DFT results

With transition-state theory on r2SCAN+rVV10, we obtain for the reaction [C7H5O]* + HfCp(NMe2)3 → NMe2* + [C7H5O]Hf(C5H5)(NMe2)2* (HfCp(NMe2)3 = (cyclopentadienyl)tris(dimethylamido)hafnium) at a full inhibitor layer of benzaldehyde (bound by benzaldehyde → C7H5O* + ½ H2; 2.5 per nm²) on bare Ru(0001) (1.57 nm² cell, gas at 10 Pa) (remark: not checked against measurements; a higher saddle may lie on the way; a surface atom is drawn up, over an unknown barrier; from a constrained structure, not a true saddle; with estimated vibrations) a log10 of the prefactor of the reaction from the adsorbed state in s⁻¹ (250 °C) of 8.4 and a log10 of the rate constant of the reaction from the adsorbed state in s⁻¹ (250 °C) of -12.3.
With transition-state theory on r2SCAN+rVV10, we obtain for the reaction O-[C8H11O2Si]* + MoCl5 → O-MoCl4* + [C8H11O2Si]Cl at a full inhibitor layer of trimethoxy(phenyl)silane (bound by SiPh(OMe)3 + H* → SiC8H11O2* + CH4O; 2.1 per nm²), less one molecule per cell, on amorphous SiO2 with 4.1 OH/nm² (10 Pa gas pressure, 1.45 nm² cell) (remark: not checked against measurements; one patch of a glass that a learned potential made; the reference layer relaxed to a lower form; the slab has a lower form; with estimated vibrations) a log10 of the prefactor of the reaction from the adsorbed state in s⁻¹ (400 °C) of 13.2 and a log10 of the rate constant of the reaction from the adsorbed state in s⁻¹ (400 °C) of -5.9.